We ran optB88-vdW//rev-vdW-DF2 on the reaction SiHBr3* → SiBr3* + H* on Si-terminated TaSi2(10-12) (remark: not checked against measurements) and found that its reaction energy (each species adsorbed separately) is -0.85 eV.
When a free-standing (10-10) film of 5 cation layers cut from wurtzite (P63mc) AlN (bare) is calculated with HSE06 on r2SCAN+rVV10 geometries (remark: not checked against measurements), the surface energy (mean of both faces) is 2.35 J/m², the energy relative to the bulk wurtzite (P63mc) phase is 451.9 meV per cation and the magnitude of the difference between its faces' vacuum levels is 0.00 eV.
We ran DFT (r2SCAN) on an O atom (bonded to 1 In and 2 Zn; to 2 In and 2 Zn without the defect; 2.67 Å from the defect) at an O vacancy holding one H (charge +1; as H on metal; the missing O was bonded to 3 In and 1 Zn; nearest metals Zn at 1.7 Å, In at 2.2 Å, In at 2.5 Å, In at 2.6 Å and In at 3.4 Å) in amorphous In-Ga-Zn-O (In:Ga:Zn = 3:1:2) (remark: such values missed their lab check; a learned potential made the glass; includes a lasting rearrangement of the glass; the sign means little, as η is near 1) and found that its quadrupole coupling C_Q of ¹⁷O is -4.39 MHz and its field-gradient asymmetry η is 0.90.
We ran CCSD(T)//ωB97X-D3(BJ) on the gas-phase dissociation AlH(OtBu) → Al(OtBu) + H (remark: not checked against measurements) and found that its bond dissociation energy at 0 K is 1.41 eV.
We ran binary-encounter-Bethe (BEB) theory on Hartree-Fock orbitals with an ωB97M-V threshold on gaseous BHI (name: hydridoiodoboron) (remark: not checked against measurements) and found that its total electron-impact ionization cross section at 70 eV is 7.61 Å², its total electron-impact ionization cross section at 100 eV is 6.97 Å², its total electron-impact ionization cross section at 200 eV is 5.07 Å², its total electron-impact ionization cross section at 500 eV is 2.78 Å² and its total electron-impact ionization cross section at 1000 eV is 1.64 Å².
When ruthenium aluminide (space group Pm-3m) (under (123)[11-1] shear, all other stress components relaxed) is calculated with DFT (PBEsol) (remark: the same calculation in r2SCAN missed its lab check; in r2SCAN an instability sets in before the peak), the ideal shear strength (first peak of the true stress) is 20.0 GPa.
When the reaction HCl(g) → HCl(surface, split or whole) on OH-bearing a-SiO2 + 0.7 HCl(ads)/nm² in a rearranged geometry (simulation cell with a 1.45 nm² cross-section parallel to the surface) is calculated with rev-vdW-DF2//r2SCAN+rVV10 (remark: not checked against measurements; one patch of a glass that a learned potential made), the mean reaction energy (from zero up to this coverage) is -0.48 eV.
We ran DFT (r2SCAN) on N interstitial at the asymmetric Σ75 (3 -4 0)/(2 -11 10) grain boundary in bcc Mo (52.2°) (MLIP stability rank 47/147 (rank 1 most stable), solute coverage 0.67 atoms/nm²) and found that its shortest N-Mo distance is 2.04 Å, its Bader charge of the N solute is -1.45 e and its Voronoi volume of the N solute is 11.5 Å³.
We ran scalar-relativistic CCSD(T) on a pair of neutral Zn and W atoms in vacuum (energies in the center-of-mass system, collision at zero impact parameter, lowest state found) (remark: not checked against measurements; lacks spin-orbit coupling, which matters here; less sure, as one determinant describes the pair poorly) and found that its distance of closest approach (at 10 eV) is 1.655 Å.
When an Ca_Hf–V_O pair at the 180° domain wall lying in the (010) plane of the polar o-phase (Pca2₁) of Hf0.5Zr0.5O2 (with the tetragonal pattern reversed and the polar layers in register, which is locally Pbca, cations ordered in planes that alternate along c, charge 0, defect at (0, 0, 0) and (0.25, -0.25, 0.25) of the non-polar parent's cell, 3-fold O site, one defect per 53 Å² of wall) is calculated with r2SCAN+rVV10, the shortest bond of Ca (at its best place at the wall) is 2.16 Å, the Bader charge of Ca (at its best place at the wall) is 1.57 e, the shortest bond of Ca (in its preferred domain) is 2.16 Å and the Bader charge of Ca (in its preferred domain) is 1.57 e.
When the gas-phase reaction ZnH2 → ZnH + H is calculated with ωB97M(2)//PBE0-D3(BJ), the bond dissociation enthalpy at 298 K is 332.9 kJ/mol.
We ran scalar-relativistic r2SCAN on a pair of neutral Ca and Cr atoms in vacuum (lowest-lying state found, unrestricted orbitals) and found that its net number of unpaired spins (0.5 Å apart) is 0.00, its net number of unpaired spins (0.6 Å apart) is 0.00, its net number of unpaired spins (0.7 Å apart) is 0.00, its net number of unpaired spins (0.8 Å apart) is 0.00, its net number of unpaired spins (0.9 Å apart) is 2 and its net number of unpaired spins (1 Å apart) is 2.
When one NH3 molecule in BPSG with an atomic ratio B:P:Si = 3:2:14 (modeled as Si28B6P4O75) (at the bottleneck of one simulation cell, in a ring of 7 Si, 1 B, 1 P and 9 O atoms, centered 2.09 Å from the nearest atom of the unperturbed glass, shortest contact H–O 2.24 Å) is calculated with r2SCAN+rVV10 (remark: the glass is a bond-switching model; a lower path may be missing), the length of the hop over the barrier is 4.1 Å, the largest net move of an atom of the glass in the hop over the barrier is 0.3 Å, the barrier of that single hop from its shallower side (at coarser settings) is 0.32 eV and the barrier of that single hop from its deeper side (at coarser settings) is 0.77 eV.
When the SiCN cluster model Si(NH2)3-CH2SiH3 in the intermediate state of its Si–C bond-breaking reaction with OH⁻ in water (3 further explicit waters, etchant at 1 mol/L, associative path; at this point: adduct) is calculated with ωB97M-V/SMD//B3LYP-D4, the Si-C Wiberg bond order (bond to the leaving group) is 0.70, the intrinsic atomic orbital charge on the central Si is 1.65 e, the intrinsic atomic orbital charge on the leaving C is -1.09 e and the Si-O Wiberg bond order (new bond) is 0.51.
When a Si dangling bond back-bonded to three N atoms near the interface of Si3N4 on the polar faces of GaN (5.1 Å into the amorphous Si3N4 from interface 2, the N face, (000-1), of GaN against Si3N4, total charge 0, reaction: Si-H + H′2 → Si-H′ + HH′) is calculated with RPBE + transition-state theory with a kT/h prefactor (remark: one path at one site in one model; a route with other bond changes is lower; not checked against measurements), the log10 of the zero-point-corrected forward rate per second (at 125 °C) is -16.0, the log10 of the zero-point-corrected forward rate per second (at 400 °C) is -4.0, the log10 of the zero-point-corrected reverse rate per second (at 125 °C) is -16.0 and the log10 of the zero-point-corrected reverse rate per second (at 400 °C) is -4.0.
When a pair of neutral Y and Hg atoms in vacuum (lowest-lying state found, unrestricted orbitals) is calculated with scalar-relativistic r2SCAN, the net number of unpaired spins (0.8 Å apart) is 1, the net number of unpaired spins (0.9 Å apart) is 1, the net number of unpaired spins (1 Å apart) is 1, the net number of unpaired spins (1.1 Å apart) is 1, the net number of unpaired spins (1.2 Å apart) is 3 and the net number of unpaired spins (1.3 Å apart) is 3.
We ran DD-r2SCAN on an oxygen vacancy (VO) in hafnon (hafnium silicate) (most stable geometry for each charge state) (remark: the spin is unsure; not checked against measurements) and found that its lowest principal value of the elastic dipole (positive if it expands the crystal) (charge -2, Fermi level at the valence band top) is -1.6 eV, its middle principal value of the elastic dipole (positive if it expands the crystal) (charge -2, Fermi level at the valence band top) is 1.8 eV and its highest principal value of the elastic dipole (positive if it expands the crystal) (charge -2, Fermi level at the valence band top) is 8.3 eV.
When gaseous CuC9H19N2O, the monomer of Cu2(C9H19N2O)2 (C9H19N2O has SMILES CCOC(=NC(C)C)[N-]C(C)C) (from the crystal with space group P21/c, 2 formula units per primitive cell) is calculated with rev-vdW-DF2, the dipole moment is 1.17 D and the lowest harmonic wavenumber is 26 cm-1.
We ran PBEsol + Boltzmann transport on ε-Cu3Sn (space group Pmmn) (with the a axis shorter than b) (remark: the same calculation in r2SCAN missed its lab check) and found that its phonon-limited resistivity at 673 K (along a) is 12.2 μΩ cm, its phonon-limited resistivity at 673 K (along b) is 13.8 μΩ cm, its phonon-limited resistivity at 673 K (along c) is 15.4 μΩ cm and its phonon-limited resistivity at 673 K (averaged over directions) is 13.7 μΩ cm.
We ran r2SCAN+rVV10 on the removal of one surface atom as AlBr(g) on Br-covered Al(111) at a coverage of 3.6 Br atoms/nm², starting from the clean surface (simulation cell with a 0.83 nm² cross-section parallel to the surface) (remark: not checked against measurements; an upper bound) and found that its removal energy (at the easiest site found, with any ligands taken from the surface) is 2.32 eV.
When Mo(CO)6 adsorbed on clean (111) facet of Cu (cell footprint 0.88 nm²) is calculated with r2SCAN+rVV10, the change in the cell's dipole moment on adsorption (positive if its positive end points outward) is 0.01 e Å, the change in work function on adsorption is 0.01 eV, the zero-point correction to the adsorption energy is -0.06 eV and the harmonic entropy of adsorption (250 °C, 1 bar) is -175 J/(mol K).
When the second intermediate in the aqueous cleavage of the Si-N bond of Si(CH2SiH3)(OH)2-NHSiH3 (a cluster model of SiCN) by F⁻ (3 further explicit waters, etchant at 1 mol/L, associative path; at this point: adduct) is calculated with B3LYP-D4/C-PCM, the Si-N distance (bond to the leaving group) is 2.071 Å, the Si-F distance (new bond) is 1.724 Å and the angle between the new bond and the bond to the leaving group is 174 degrees.
We ran r2SCAN+rVV10 on rescaled r2SCAN geometries on O bound to a monovacancy in osmium (space group P6_3/mmc) (O coordinated by 3 Os, vacancy formation energy included, O from H2O releasing H2) (remark: not checked against measurements) and found that its solution energy (without zero-point energy) is 4.84 eV and its solution energy (with zero-point energy from r2SCAN) is 4.63 eV.
We ran ωB97M-V//ωB97X-D3(BJ) on gaseous FeF2(CO)4 (name: tetracarbonyldifluoroiron) (remark: a ground state's spin is unsure) and found that its Fe 3d share of the orbital emptied by vertical ionization is 75 %, its F 2p share of the orbital emptied by vertical ionization is 18 % and its root-mean-square radius of the orbital emptied by vertical ionization is 1.2 Å.
When the removal of one surface atom as TiCl4(g) on initially bare anatase TiO2(101), after adsorbing 7.8 HCl per nm² (1.16 nm² cell) is calculated with RPBE//r2SCAN+rVV10 (remark: not checked against measurements; an upper bound), the removal energy (at the easiest site found, with any ligands taken from the surface) is -0.44 eV.
When a substitutional oxygen dopant (OGe) in diamond-cubic germanium (space group Fd-3m) (at the measured lattice, charge 0, C2v symmetry, local vibrational mode: the 2nd highest of 2) is calculated with DFT (r2SCAN) (remark: a nearby empty level may soften the modes too much; less sure, as it changed much in a smaller cell), the harmonic wavenumber is 312 cm-1 and the harmonic wavenumber (¹⁸O in place of ¹⁶O at the defect's O) is 306 cm-1.
When zinc- and hafnium-codoped wurtzite AlN, with 25% and 25% of cation sites occupied, respectively (unstressed, disorder represented by a single Al24Zn12Hf12N48 quasirandom cell) is calculated with DFT-LDA (remark: the same calculation in r2SCAN+rVV10 missed its lab check), the optical permittivity perpendicular to c is 5.97 and the optical permittivity along c is 6.27.
We ran scalar-relativistic Hartree-Fock on a pair of neutral Xe and Ta atoms in vacuum (energies in the center-of-mass system, collision at zero impact parameter, lowest state found) (remark: not checked against measurements; lacks spin-orbit coupling, which matters here) and found that its distance of closest approach (at 1 eV) is 2.681 Å, its distance of closest approach (at 3 eV) is 2.315 Å, its distance of closest approach (at 10 eV) is 1.961 Å, its distance of closest approach (at 30 eV) is 1.643 Å and its distance of closest approach (at 100 eV) is 1.305 Å.
We ran PBEsol on r2SCAN geometries on Cl on O's site (2.1 Å into the monoclinic ZrO2(010) from the electrode's outer plane; nearest its centre are Cl at 0.0 Å, Ti at 2.4 Å and Zr at 2.5 Å) in a stack of MIM structure with a monoclinic ZrO2(010) dielectric, TiN(001) electrodes and 5.5 × 10¹⁴ cm⁻² of excess O (remark: atoms' shifts narrowly missed their lab check; one small model of the interface) and found that its initial-state Ti 2p binding-energy shift caused by the defect (one atom 3.2 Å from the defect's centre) is -0.01 eV, its initial-state O 1s binding-energy shift caused by the defect (one atom 3.2 Å from the defect's centre) is 0.10 eV, its initial-state Zr 3d binding-energy shift caused by the defect (one atom 3.3 Å from the defect's centre) is 0.06 eV and its initial-state N 1s binding-energy shift caused by the defect (one atom 3.4 Å from the defect's centre) is -0.05 eV.
When AuCa (space group Cmcm) (a < c < b) is calculated with r2SCAN + Boltzmann transport with electron-phonon scattering (remark: this method missed its lab check), the phonon-limited resistivity at 295 K (along a) is 21.8 μΩ cm, the phonon-limited resistivity at 295 K (along b) is 18.4 μΩ cm, the phonon-limited resistivity at 295 K (along c) is 9.94 μΩ cm, the phonon-limited resistivity at 295 K (from the conductivity's mean over directions) is 14.9 μΩ cm and the electron mean free path at 295 K, as ρλ over the phonon-limited resistivity is 9.19 nm.
We ran ωB97M-V//ωB97X-D3(BJ) on gaseous GeCl3(OEt) (name: trichloro(ethoxy)germane) (remark: the ion is at best metastable) and found that its change in the cation's energy on relaxing from the neutral's geometry is -0.78 eV.
When substitutional B on the C site at the Si core of the basal 30° Shockley partial dislocation in silicon carbide (space group P6_3mc) (4H polytype, Burgers vector 1/3⟨1-100⟩, line along ⟨11-20⟩, glide plane (0001), core structure: glide set, with its core atoms paired along the line, one defect per 12.3 Å of line) is calculated with dielectric-dependent r2SCAN hybrid on r2SCAN geometries (remark: the same calculation in r2SCAN missed its lab check in Si), the binding energy to the dislocation (positive if they attract, charge -1) is 0.55 eV.